Computed values

[r2SCAN with HSE06 band edges] ordered Ga0.875Al0.125As (space group F-43m, #216), tungsten atom occupying an aluminum lattice site, alloy with ordered site occupancies: highest stable charge state = 1 e, lowest stable defect charge state = -1 e
[RPBE//rev-vdW-DF2] AlH(CH3)2 adsorbed on Al-terminated Al3Ti(110) precovered with 17.1 Al per nm², 1.4 nm² cell (remark: the same calculation in rev-vdW-DF2 missed its lab check on clean surfaces; an adsorbed state may be short-lived): change in adsorption energy relative to the clean surface (positive = weaker binding) = 0.16 eV
[rev-vdW-DF2] Rh(EtCp)(cod) adsorbed on Rh(211) precovered with 7.3 CO per nm², 1.78 nm² cell, cod: 1,5-cyclooctadiene: minimum Rh(ads)-Rh(surf) bond distance = 2.74 angstrom, nearest surface Rh distance from adsorbate C = 2.17 angstrom, longest C-C bond length in the adsorbate = 1.55 angstrom, length of the longest Rh-C bond within the adsorbed species = 2.49 angstrom
[HSE06 (relaxed in HSE06)] self-trapped holes (a peroxide at charge +2) in amorphous Ga-Zn oxide (Ga:Zn = 2:1), on atoms up to a few Å from a valence-band-edge O atom initially bound to Ga at 1.82 Å and to Zn at 1.85 and 1.91 Å, Fermi energy at the conduction band edge, with respect to the perfect film (remark: a learned potential made the glass; not checked against measurements, and a related check on crystals missed; one site in one model): E_form, charge state +2 = 4.75 eV
[r2SCAN+rVV10] wz-GaN:Mg,Hf with 8.33% Mg and 8.33% Hf as percentages of all cation sites, (0001) layer under equibiaxial strain of -2%, one Ga40Mg4Hf4N48 special quasi-random cell, domain-wall-free polarity inversion through the h-BN-like layered structure: average displacement of the anions with respect to the cations = 1.324 angstrom, effective charge per anion over the polarisation reversal path = -2.92 e
[HSE06 on r2SCAN geometries] non-crystalline Ga2O3, O atom (bonded to 3 Ga at 1.83 to 2.08 Å), defect-free, melt-quenched sample 8 (remark: such values missed their lab check; a learned potential made the glass; the sign means little, as η is near 1): ¹⁷O C_Q = -5.42 MHz
[DFT-r2SCAN] ordered Hf0.5Zr0.5O2 (space group Pc, #7), nitrogen at an interstitial site, spin-polarized, total moment 1 μB at charge state 0 and 0 μB at charge state -1 (remark: the host also self-traps holes; such energies were too low in their lab check): vertical photoluminescence energy for hole capture at charge -1 = 0.34 eV, vertical absorption energy for exciting a valence band electron to the defect at charge 0 = 3.45 eV
[DFT-HSE06] wurtzite AlN (space group P63mc, #186), complex of a beryllium atom occupying an aluminum lattice site and hydrogen at an interstitial site, charge -1, spin 1/2, about Cs symmetry, nucleus: Al with 4 N at 1.90 to 1.92 Å and 1 H at 2.05 Å, 2.05 Å from the atom with the most spin (remark: this charge is never the stable one; the isotropic part lacks core polarization): ²⁷Al Fermi contact coupling A_iso = -13.0 MHz, ²⁷Al anisotropic hyperfine constant b (A∥ = a + 2b) = 1.62 MHz
[rev-vdW-DF2//r2SCAN+rVV10] otherwise H-covered 4H-SiC(0001), reaction H(g) + SiH3* → SiH2* + H2(g) (abstraction by a radical) at a surface Si atom, a neighbouring Si bears H, 0.98 nm² cell (remark: not checked against measurements): E_ads before reaction (negative = bound) = 0.00 eV, reaction energy from separated reactants to separated products = -0.99 eV, pre-desorption reaction energy, from separated reactants to adsorbed products = -1.04 eV, desorption energy E_des (gaseous product) = 0.05 eV
[transition-state theory on r2SCAN+rVV10] a single Re adatom on Mo(110) (remark: this method missed its lab check on barriers): single-path hopping rate in the most favorable direction at 25 °C = 0.074 s⁻¹, single-path hopping rate in the most favorable direction at 100 °C = 35 s⁻¹, single-path hopping rate in the most favorable direction at 250 °C = 38000 s⁻¹, single-path hopping rate in the most favorable direction at 400 °C = 1.9e+06 s⁻¹
[DFT-r2SCAN] amorphous In-Ga oxide (In:Ga = 1:1), O atom (bonded to 2 In and 2 Ga; 2.88 Å from the defect) at interstitial H (charge -1; as H on metal; nearest metals Ga at 1.6 Å, In at 2.0 Å, Ga at 2.7 Å, In at 2.7 Å and Ga at 3.3 Å) (remark: such values missed their lab check; a learned potential made the glass; usually not the lowest form at this charge): ¹⁷O C_Q = -2.56 MHz, asymmetry parameter η of the electric field gradient tensor = 0.47
[DFT-r2SCAN] corundum (Al2O3), complex of a silicon atom occupying an aluminum lattice site and a zirconium atom occupying an aluminum lattice site, charge 0, atom: Si with 3 O at 1.72 Å, part of the defect: ground-state Bader charge of Si = 2.05 e
[HSE06 ΔSCF on r2SCAN geometries] baddeleyite-type HfO2, complex of a niobium atom occupying a hafnium lattice site and hydrogen at an interstitial site, charge 0, atom: Nb with 1 H at 1.70 Å and 7 O at 1.96 to 2.29 Å, part of the defect (remark: such values missed their lab check, which had only other elements): Nb 3d binding energy minus that of niobium substituting for hafnium in charge state +1 = -1.47 eV
[HISS] regular Si-Si bond near the SiO2/relaxed Si0.25Ge0.75(001) interface, 0.4 Å into the Si0.25Ge0.75 from interface 1, at a site bonded to 1 Ge + 1 O + 2 Si (remark: one site in one model; shallow levels aren't counted): stable charge state for EF from EV to EC in Si0.25Ge0.75 = 0.00 e
[LDA on r2SCAN+rVV10 geometries] a shorted capacitor of polar (Pca21) HfO2 (001) between Mo(110) electrodes, 8 cation planes thick, bcc Mo strained to fit the film, abrupt single-domain model, polarization counted from cubic fluorite, with 1/2 H added for each outermost cation at its top interface, at the bottom electrode (remark: the same calculation in r2SCAN+rVV10 missed its lab check; includes any change in the interface's bonding): ΔφBn on switching P from pointing toward the electrode to pointing away from it = -0.43 eV
[rev-vdW-DF2] MoO2Cl2* on Mo3Si(110) (Si-terminated) with 7.4 Cl per nm² pre-adsorbed, cell cross-section 1.35 nm^2 (remark: this method missed its lab check on clean surfaces; the layer rearranges into a higher form than its reference, and a lower one may exist): adsorption energy E_ads (negative = bound) = -1.01 eV
[r2SCAN with HSE06 band edges] cubic Dy2O3, bismuth atom occupying a dysprosium lattice site, Wyckoff 8a site, 6-fold coordinated by O, mean neighbour distance 2.28 Å (remark: spin-orbit coupling matters here, and is left out; the host's gap may be too narrow; 4f levels left out): (2+/0) CTL above the VBM = 1.73 eV, (2+/0) CTL below the CBM = 3.72 eV, (0/2−) CTL above the VBM = 4.73 eV, (0/2−) CTL below the CBM = 0.72 eV
[r2SCAN+rVV10] F adsorbed on clean W(100), coverage 30.0 nm⁻², reaction F(g) → F(surface), 0.80 nm^2 surface supercell (remark: this method missed its lab check; a rebuilt layer, which a real surface needn't reach; r2SCAN+rVV10's magnetism here may be an artefact): ΔEr averaged over coverage from 0 to this value = -4.70 eV
[ωB97M-V//r2SCAN+rVV10] Cl-covered GaN(0001) having three Cl atoms for each four uppermost Ga, ligand transfer Cl* + Hhfac → hfac* + HCl, which hands hfac to a top Ga atom (originally bonded to 3 N and 2 Cl), 1.05 nm^2 surface supercell (remark: r2SCAN+rVV10 missed its lab check on barriers; a higher saddle may lie on the way; a lower path may exist; the polar slab has an unscreened field): activation barrier relative to the adsorbed state = 1.09 eV, transition state energy with respect to the separated reactants = 0.57 eV
[HSE06 on r2SCAN geometries] amorphous GaZnO_x (Ga/Zn = 1/2), Zn atom (bonded to 4 O; 2.56 Å from the defect) at interstitial H (charge -1; as a hydroxyl; nearest metals Zn at 2.4 Å, Zn at 2.6 Å, Zn at 2.6 Å, Zn at 2.6 Å and Zn at 2.7 Å) (remark: such values missed their lab check; a learned potential made the glass; metals trap two of the electrons, and in HSE06 such forms are almost never as stable as charge +1; includes a lasting rearrangement of the glass; the sign means little, as η is near 1): C_Q(⁶⁷Zn) = -26.1 MHz
[HSE06 on r2SCAN geometries] amorphous InZnO_x (In/Zn = 1/1), O atom (bonded to 2 In and 2 Zn at 1.95 to 2.18 Å), defect-free, melt-quenched sample 6 (remark: such values missed their lab check; a learned potential made the glass): ¹⁷O C_Q = 2.42 MHz
[LAK on r2SCAN geometries] amorphous GaZnO_x (Ga/Zn = 1/1), O atom (bonded to 3 Ga; 2.22 Å from the defect) at an O vacancy (charge 0; the missing O was bonded to 2 Ga and 1 Zn; nearest metals Ga at 1.4 Å, Zn at 1.9 Å, Ga at 2.0 Å, Ga at 3.3 Å and Ga at 3.4 Å) (remark: such values missed their lab check; a learned potential made the glass): ¹⁷O C_Q = 5.99 MHz
[DFT-r2SCAN] single quintuple layer of Al2Se2Te in the α-In2Se3 type with Se-Al-Se-Al-Te atomic sheets from the bottom, AbCaB phase, octahedral–octahedral, middle anion central, independently optimized lattice, zero at the polar form with the fourfold cation beneath (remark: not checked against measurements): ΔE relative to the polar phase = 436.55 meV per 5-atom cell
[DFT (LDA)] monoclinic (P21/c) Hf0.5Zr0.5O2 with Y on 9.38% of the cation sites and V on 9.38% of the cation sites, stress-free, one quasi-random Hf13Zr13Y3V3O64 cell: mean static relative permittivity at constant strain = 22.7, smallest principal static relative permittivity, strain-clamped = 18.2, middle principal static relative permittivity at fixed strain = 24.5, largest principal static εr at constant strain = 25.5